rev-vdW-DF2 on r2SCAN+rVV10 geometries run on amorphous SiOₓ with x = 1.5 (modelled as Si44O66), reaction Si-O + NH3 → Si-NH2 + H-O of one molecule with one Si-O bond, at one 1.63 Å bond picked for a low transition state, with the attacked Si bonded to 3 O and 1 Si, and the leaving O to 2 Si at an angle of 157° to the bond (remark: the same calculation in r2SCAN+rVV10 missed its lab check on reaction energies; the glass is a bond-switching model) finished: product-state energy with the free molecule plus empty glass as the zero of energy (negative = more stable) = 0.64 eV
transition-state theory on r2SCAN+rVV10 run on hydroxylated α-cristobalite SiO2(101) with 4.9 single silanols per nm², reaction O-VO(OiPr)2* + H2O → O-V(OH)2(OiPr)2* (addition across a double bond; following O-H* + VO(OiPr)3 → O-VO(OiPr)2* + iPrOH; the grafted V is bonded to one O of the surface), surface cell area 1.63 nm² (remark: not checked against measurements; a higher saddle may lie on the way) finished: log10 of the gas-surface reaction rate in s⁻¹ per free site at a reactant gas pressure of 1 Torr and 100 °C = -1.8, log10 of the gas-surface reaction rate in s⁻¹ per free site at a reactant gas pressure of 1 Torr and 200 °C = -1.3, log10 of the gas-surface reaction rate in s⁻¹ per free site at a reactant gas pressure of 1 Torr and 300 °C = -0.9, log10 of the gas-surface reaction rate in s⁻¹ per free site at a reactant gas pressure of 1 Torr and 400 °C = -0.6, lg(k/s⁻¹), adsorbed state → TS, at 100 °C = 0.0, lg(k/s⁻¹), adsorbed state → TS, at 200 °C = 2.4
HSE run on rutile TiO2 (P42/mnm), Pd on Ti's site, net spin 1 μB at charge +1 and 0 μB at charge 0 (remark: the same atoms are lower as another defect; depends on the cell's size; such energies were too low in their lab check) finished: Eem for electron capture at q = +1 (vertical, if radiative) = 2.02 eV
ωB97X-D3(BJ) run on the transition state of the gas-phase protolysis NiCp(NO) + N2H4 → Ni(NH2NH)(NO) + CpH, singlet path (remark: spin-contaminated) finished: d(H–C) of the forming bond = 1.23 Å, Mayer bond order of the developing hydrogen–carbon bond = 0.66
rev-vdW-DF2//r2SCAN+rVV10 run on otherwise Cl-terminated Ge(001)-(2×1), reaction BCl3(g) → BCl2* + Cl* (dissociative adsorption) at the two atoms of one dimer (bare Ge and bare Ge), surface cell area 2.56 nm² (remark: r2SCAN+rVV10 missed its lab check on barriers; a barrierless path may exist) finished: barrier height referenced to the adsorbed state = 0.19 eV, saddle-point energy relative to the separated reactants = -0.30 eV, reverse activation energy = 0.51 eV, overall reaction barrier, maximum energy rise from any state to a subsequent state = 0.19 eV
RPBE//r2SCAN+rVV10 run on H adsorbed on clean Nb(110), coverage 4.3 nm⁻², removal of one surface atom as Nb(g), surface unit cell of 0.92 nm² (remark: not checked against measurements; an upper bound) finished: removal energy at the easiest site found, with any ligands taken from the surface = 7.59 eV
HSEsol run on monoclinic Ga2O3, substitutional Al impurity at the Ga site complexed with a substitutional Mg impurity at the Ga site, charge-state-specific ground-state geometry (remark: not checked against measurements) finished: relaxation volume ΔV_rel of the 0 charge state = 0.5 Å³
r²SCAN run on amorphous In-Ga-Zn oxide (In:Ga:Zn = 3:1:1), Zn atom (bonded to 3 O; to 4 O without the defect; 2.57 Å from the defect) at an O vacancy holding one H (charge +1; as H on metal; the missing O was bonded to 3 In and 1 Zn; nearest metals In at 2.1 Å, In at 2.2 Å, Zn at 2.6 Å, In at 2.7 Å and Zn at 2.9 Å) (remark: such values missed their lab check; a learned potential made the glass) finished: nuclear quadrupole coupling constant C_Q of ⁶⁷Zn = 46.8 MHz, η (EFG) = 0.17
RPBE on r2SCAN geometries run on ScAl (Pm-3m, No. 221), vacancy-mediated migration of Zr, on the Sc sublattice, in a pair with one Sc vacancy (remark: the same calculation in r2SCAN missed its lab check; the whole cell distorts, so it may depend on the cell's size) finished: activation energy for diffusion with a frozen-in vacancy concentration = 1.30 eV
RPBE on r2SCAN geometries run on Zr atom inserted into amorphous ZrB2, inserted into the largest voids, then relaxed, average over sites (remark: the same calculation in r2SCAN missed its lab check; a learned potential made the glass; the glass settled further at some sites; single hops understate the barrier to diffusion) finished: lowest barrier for a single hop = 2.38 eV, E_sol(TS) of the lowest-barrier hop, ref. bulk Zr = 2.95 eV
r2SCAN ΔSCF run on amorphous oxide with a metal composition of In:Ga:Zn = 2:1:1, hydroxyl's O at interstitial H (charge -1; with two electrons trapped on metals) (remark: a learned potential made the glass; most sites may ionize in a larger cell; some sites aren't minima in HSE06; most sites include a lasting rearrangement of the glass; most sites are probably less stable than at charge +1) finished: 1σ scatter in ΔEB(O 1s) over 33 sites = 0.56 eV
r2SCAN-D4 on a saddle from the learned potential OrbMol-v2 run on gas-phase oxidative addition Rh(MeCp) + GeH4 → RhH(GeH3)(MeCp) (remark: not checked against measurements; DFT didn't confirm this saddle) finished: triplet-path energy of transition state 2 of 2 relative to the isolated reactants (electronic, no ZPE) = -141.0 kJ mol⁻¹
optB88-vdW//rev-vdW-DF2 run on reaction Ru(C2H5)Cp(CO)2* → Ru(C2H5)Cp(CO)* + CO* on Ru(0001) precovered with 3.1 C2H5 per nm², 1.59 nm² surface supercell (remark: the same calculation in rev-vdW-DF2 missed its lab check on clean surfaces' barriers; the barrier may be too high, as the path starts above the reactants' lowest state; any barrier to entering the layer is left out) finished: apparent activation energy relative to the gas-phase reactant = -2.35 eV
optB88-vdW//rev-vdW-DF2 run on the reaction ZrBr3* → ZrBr2* + Br* on Al-terminated D023-ZrAl3(110) (remark: this method puts whole depositions too far uphill) finished: ΔEr (each adsorbed species calculated separately) = -0.25 eV
r²SCAN run on AlN (P63mc, No. 186), Ni_i at the threading screw dislocation (b = c), b = [0001], line direction [0001], lowest-energy core found, one defect every 10.0 Å along the line (remark: not checked against measurements) finished: (+1/0) transition level above the bulk valence band maximum for the defect at the dislocation core = 1.75 eV, (0/-2) transition level above the bulk valence band maximum for the defect at the dislocation core = 3.16 eV, Fermi level above the bulk VBM at which the defect in the bulk changes between charge states +2 and +1 = 1.43 eV, Fermi level above the bulk VBM at which the defect in the bulk changes between charge states +1 and 0 = 2.13 eV, Fermi level above the bulk VBM at which the defect in the bulk changes between charge states 0 and -2 = 4.86 eV
PBEsol on r2SCAN+rVV10 geometries run on Pb-doped rutile TiO2 with 1 Pb replacing Ti and 2 interstitial H per 16 formula units, lowest in energy of the arrangements tried, relaxed to σij = 0, P1 space group, indexed on the ideal rutile cell with a ≤ b (remark: not checked against measurements; the rutile cell can't hold a distortion that may lower it) finished: avg. O Born effective charge (BEC, aa component) = -2.91 e, bb component of the Born effective charge tensor averaged over O sites = -2.94 e, average dynamical effective charge of oxygen in the c direction = -3.44 e, avg. H Born effective charge (BEC, aa component) = 0.81 e, bb component of the Born effective charge tensor averaged over H sites = 0.53 e, average dynamical effective charge of hydrogen in the c direction = 0.40 e
LAK + Landauer transport run on Mg at the Σ3 STGB (boundary plane (111), tilt axis [1-10]) in bcc W, solute in place of W, solute density per area 2.87 nm⁻² (remark: the same calculation in r2SCAN missed its lab check on pure metals' clean boundaries; the functionals differ widely on the added resistance; may not be converged) finished: additional specific resistance due to the solute = 0.21 fΩ m², RA = 1.89 fΩ m², mean electron reflection probability = 58.2 %, Landauer conductance per unit area = 0.3083 ×10¹⁵ S/m²
r²SCAN run on GaAlAs2 in the P-4m2 structure with 1.56% substitution of As by Se (3.4×10²⁰ cm⁻³), atomically ordered alloy, neutral dopants on a regular lattice, r2SCAN cell of the dopant-free crystal, SOC off (remark: not checked against measurements; the sampled k-points may miss some valleys) finished: EF − EC = 0.352 eV
ωB97M-V//r2SCAN+rVV10 run on ZrCp(NMe2)3 adsorbed on fluorinated monoclinic ZrO2(-111), with 18.0 F per nm², coverage 0.75 per nm², intact (remark: not checked against measurements; the surface is metastable, as it has a lower form; a bond of the surface opens) finished: adsorption energy, negative when adsorption is favourable = -1.31 eV
r2SCAN+rVV10 run on (001)-oriented polar orthorhombic Hf0.5Zr0.5O2 (space group Pca2_1) between short-circuited titanium-terminated TiN(111) electrodes, 8 cation planes thick, ordered alloy, rock-salt TiN strained to fit the film, abrupt single-domain model, polarization counted from cubic fluorite, with W in place of all the outermost cations and 1 O added for each outermost cation at its top interface, polarized toward the top interface (remark: not checked against measurements; sensitive to spin) finished: electric flux density at the center of the film = 68.0 μC cm⁻²
optB88-vdW//rev-vdW-DF2 run on ring-opening reaction of cyclo[C(CH2CH3)(O)CHCCCH]* to adsorbed CH3CH2C(O)CHCCCH over Ir(100) (remark: not checked against measurements) finished: ΔEr (each adsorbed species calculated separately) = -0.39 eV
r²SCAN run on Ta atom occupying an Ni site in amorphous Ni55W45, mean value over the sites sampled (remark: not checked against measurements; a learned potential made the glass; only 2 sites gave a value; sites were chosen for an easy hop of the host's atom) finished: solute–vacancy binding energy for an adjacent Ni vacancy (positive = attraction) = 0.11 eV
RPBE ΔSCF on r2SCAN+rVV10 geometries run on pristine (010) facet of Pnma NiSi (smallest lattice constant b), N atom (bonded to 2 C and Sn; one of 2 alike) of intact adsorbed Sn(NMe2)4, 0.44 nm⁻² coverage (remark: its lab check passed, but had no case like this; the thin slab distorts; the surface is metastable, as it has a lower form; at best metastable, as a reacted form is lower) finished: BE(N 1s) relative to the Fermi edge with single-line experimental calibration = 397.20 eV
r2SCAN+rVV10 run on a-Si:H supercell of composition H12Si108 (hydrogen atomic fraction 10%), reaction Si-Si + HCl → Si-Cl + H-Si of one molecule with one Si-Si bond, at one typical 2.29 Å bond, attacked Si bonded to 1 H and 3 Si, leaving Si bonded to 4 Si at 103°, 113° and 123° to the bond (remark: barely checked against measurements; a learned potential made the glass; some cells of the glass have a lower form; probably about 0.2 eV too low, to judge by coupled cluster on molecules; the attacked bond doesn't fully break) finished: reaction barrier measured from the free molecule and the empty glass = 1.08 eV